First-principles data

| crystal | symmetry | case | method | result |
|---|---|---|---|---|
| cubic AgCr₄NiTe₈ | F4̄3m, cubic | - | PET-OMat-S (machine-learned potential) | softest optical mode frequency at q = 0 (negative if unstable) 64.70 1/cm |
| CdSb2 | I4122 | +0.75% biaxial strain in the (110) plane | MACE-MPA-0 (machine-learned potential) | softest optical mode frequency at q = 0 (negative if unstable) 29.62 1/cm |
| trigonal InGa₅As₆ | P31m, trigonal | -3% [112̄0] uniaxial strain | MACE-MPA-0 (machine-learned potential) | softest optical mode frequency at q = 0 (negative if unstable) 55.22 1/cm |
| rhombohedral ordered Ga₀.₅In₀.₅As₀.₂₅Sb₀.₇₅ | R3m, rhombohedral | - | DFT (PBEsol) | softest optical mode frequency at q = 0 (negative if unstable) 29.49 1/cm |
| tetragonal BaCu₂As₂ | P4/nmm, tetragonal | +1.2% [001]/[100] shear strain | PET-OMAD-S (machine-learned potential) | softest optical mode frequency at q = 0 (negative if unstable) 32.51 1/cm |
| CdHgZnTe3 | Cm | - | Stillinger-Weber (force field) | softest optical mode frequency at q = 0 (negative if unstable) 53.61 1/cm |
| monoclinic InAl₃Ga₂N₆ | Cm, monoclinic | -1.5% (001) biaxial strain | r2SCAN meta-GGA | softest optical mode frequency at q = 0 (negative if unstable) 143.0 1/cm; mean high-frequency relative permittivity 4.963; polarization-averaged long-wavelength refractive index 2.228 |
| In6NP2As3 | P3m1 | -1% biaxial strain in the (0001) plane | r2SCAN meta-GGA | softest optical mode frequency at q = 0 (negative if unstable) 28.90 1/cm |
| hexagonal PtAg₃ | P6₃/mmc, hexagonal | - | DFT (PBEsol) | softest optical mode frequency at q = 0 (negative if unstable) 67.44 1/cm; phonon-limited in-plane resistivity ρab at room temperature 3.074 uOhm cm; phonon resistivity ρph parallel to c at room temperature 2.251 uOhm cm; e-ph coupling constant 0.109; electronic MFP λe (T = 300 K) 41.19 nm |
| cubic NbVW₂ | Fm3̄m, cubic | - | DFT (PBEsol) | softest optical mode frequency at q = 0 (negative if unstable) 156.3 1/cm; e-ph coupling constant 0.282; electronic MFP λe (T = 300 K) 13.07 nm |
| ilmenite-type zinc metatitanate | - | - | r2SCAN+D3(BJ)-ATM | softest optical mode frequency at q = 0 (negative if unstable) 140.8 1/cm; mean high-frequency relative permittivity 5.322; polarization-averaged long-wavelength refractive index 2.307; Δn (ne − no) -0.226 |
| rhombohedral ordered In₀.₂Ga₀.₈Sb | R3m, rhombohedral | +2.4% (0001) biaxial strain | CHGNet 0.3.0 (machine-learned potential) | softest optical mode frequency at q = 0 (negative if unstable) 10.49 1/cm |
| tetragonal iron trialuminide (FeAl₃) | P4₂/mnm, tetragonal | with the lattice vectors of FeIn₃ | MACE-MPA-0 (machine-learned potential) | softest optical mode frequency at q = 0 (negative if unstable) 47.16 1/cm |
| orthorhombic ordered Al₂Hf₀.₅Ti₀.₅O₅ | Amm2, orthorhombic | - | r2SCAN meta-GGA | softest optical mode frequency at q = 0 (negative if unstable) 104.2 1/cm |
| orthorhombic ordered Sc₀.₈₇₅Ga₀.₁₂₅N | Cmmm, orthorhombic | - | r2SCAN meta-GGA | softest optical mode frequency at q = 0 (negative if unstable) 110.8 1/cm; κl,avg (300 K) 7.297 W/m-K; directionally averaged lattice thermal conductivity at room temperature without isotope scattering 7.302 W/m-K |
| rhombohedral CsRbPtH₂ | R3m, rhombohedral | - | r2SCAN meta-GGA | softest optical mode frequency at q = 0 (negative if unstable) 51.36 1/cm; mean high-frequency relative permittivity 3.172; polarization-averaged long-wavelength refractive index 1.781; Δn (ne − no) -0.089 |